Computed values

formula, symmetry, case, functional, remark, specific surface energy [J/m2], measured
SrCaO2 (strontium calcium oxide), P-6m2, "(11-20) surface, film thickness 6.8 Å", GGA-PBE, doubtful: it includes the strain energy of another functional's geometry, 1.01, -
β-Si3N4, -, "(0001) surface, film thickness 7.3 Å", DFT-LDA, doubtful: it includes the strain energy of another functional's geometry, 3.12, Si3N4 (phase not stated): mean surface energy = 1.8 J/m² (clean powder surface)
HfMoSi (hafnium molybdenum silicide), Pnma, "(100) surface, film thickness 3.5 Å", PET-OMAD-S (machine-learned potential), -, 2.80, -
Cr2SbTe, P-6m2, "(11-20) surface, film thickness 6.0 Å", MACE-MPA-0 (machine-learned potential), -, 0.71, -
In, R-3m, "(10-11) surface, film thickness 5.8 Å", GGA-PBE, -, 0.31, "In (I4/mmm): mean surface energy = 0.674 J/m² (high temperature, near melting point)"
monoclinic ZrO2, -, "(001) surface, film thickness 8.0 Å", PET-OMAD-S+D3(BJ) (machine-learned potential), -, 1.91, "ZrO2 (monoclinic, P21/c): mean surface energy = 3.4 J/m² (surface enthalpy, anhydrous surface, averaged over facets, calorimetry on nanoparticles)"
IrPdGe2 (iridium palladium germanide), Pmc2_1, "(010) surface, film thickness 6.2 Å", r2SCAN meta-GGA, -, 1.61, -
BeSnP2, I-42d, "(110) surface, 3.8 Å film", r2SCAN+D3(BJ), -, 0.96, -
Al2Ga2As3Sb, R3m, "(11-20) surface, film thickness 6.2 Å", GGA-PBE, -, 0.58, -
intermetallic Fe2Ni, I4/mmm, "(110) surface, film thickness 6.9 Å", PET-OMat-S (machine-learned potential), -, 2.48, -
intermetallic TiCoCuAl, P4mm, "(110) surface, film thickness 4.0 Å", GGA-PBEsol, -, 1.83, -
NbSiC2, R3m, "(11-20) surface, film thickness 4.8 Å", GGA-PBEsol, -, 1.99, -
HfTiO4 (hafnium titanium oxide), C2/m, "(100) surface, film thickness 10.1 Å", WC, doubtful: it includes the strain energy of another functional's geometry, 1.12, -
InAlP2 (indium aluminum phosphide), P3m1, "(11-20) surface, film thickness 10.0 Å", PET-OMat-S (machine-learned potential), -, 0.60, -
Sc2Pt3Si2 (scandium platinum silicide), Pbam, "(010) surface, film thickness 8.7 Å", MACE-MPA-0 (machine-learned potential), -, 1.54, -
B2NP, R3m, "(11-20) surface, film thickness 7.2 Å", DFT-LDA, -, 0.87, -
NbN, I41md, "(110) surface, 17.5 Å film", DFT-LDA, doubtful: it includes the strain energy of another functional's geometry, 3.42, -
BeK4PAs, R3m, "(11-20) surface, film thickness 5.7 Å", PET-MAD-S 1.6 (machine-learned potential), -, 0.27, -
rock-salt InN, -, "(001) surface, film thickness 9.4 Å", PBE+D3, doubtful: it includes the strain energy of another functional's geometry, 1.16, -
PbSnSeTe, R3m, "(11-20) surface, 4.4 Å film", PET-OMAD-S (machine-learned potential), -, 0.24, -
CoNiAl2, I4/mmm, "(100) surface, 4.1 Å film", EAM (force field), -, 2.51, -
Pd5PtGe3 (palladium platinum germanide), Amm2, "(010) surface, film thickness 11.5 Å", MACE-MPA-0 (machine-learned potential), -, 1.25, -
intermetallic Cu3Ni, Pm-3m, "(111) surface, film thickness 6.1 Å", MEAM (force field), -, 1.24, -
Cd2ZnS3 (cadmium zinc sulfide), P3m1, "(11-20) surface, film thickness 4.1 Å", GGA-PBEsol, doubtful: it includes the strain energy of another functional's geometry, 0.33, -
Hg2MgSTe2, Imm2, "(100) surface, 8.9 Å film", GGA-PBEsol, -, 0.26, -
zircon-type VLuO4, -, "(110) surface, film thickness 7.5 Å", r2SCAN meta-GGA, -, 0.97, -
intermetallic PdAu2, I4/mmm, "(001) surface, film thickness 12.1 Å", GGA-PBEsol, -, 1.31, -
intermetallic RuCuAl4, P4/nmm, "(100) surface, film thickness 6.2 Å", WC, doubtful: it includes the strain energy of another functional's geometry, 1.58, -
double perovskite TiLa2MgO6, -, "(010) surface, film thickness 5.6 Å", GGA-PBE, doubtful: it includes the strain energy of another functional's geometry, 1.01, -
intermetallic Fe2CoPd, P4/mmm, "(110) surface, film thickness 7.8 Å", GGA-PBE, -, 1.99, -
InAl3As4 (indium aluminum arsenide), Cm, "(010) surface, film thickness 8.2 Å", PET-OMat-S+D3(BJ) (machine-learned potential), -, 0.85, -
HfTaNbC3, Imm2, "(010) surface, 9.0 Å film", r2SCAN+SOC, doubtful: it includes the strain energy of another functional's geometry, 1.61, -